Mg2MoO4 (space group Pbca, orthorhombic) by r2SCAN+U => α_V/3 (r2SCAN+U, full QHA, 300 K) 5.6 10⁻⁶/K, percentage of the positive CTE contribution offset by negative-Grüneisen modes at 300 K (r2SCAN+U) 4 %
Nb4O5 (space group P42/nmc), interstitial Fe by r²SCAN (remark: may include the filling of a band) => Fe–host binding energy for a single guest atom -3.70 eV
CuZnGaSe3 (space group Cm, monoclinic) by r2SCAN+rVV10 => theoretical direct gap E_g^dir 0.47 eV, theoretical band-gap energy (incl. SOC) 0.45 eV
WC-type vanadium(III) nitride (space group P-6m2, hexagonal) by RPBE => RPBE ΔE_ads(*H) -0.79 eV, RPBE ΔE_ads(*N) -0.59 eV, DFT-RPBE ΔΔE_ads(H − N) -0.20 eV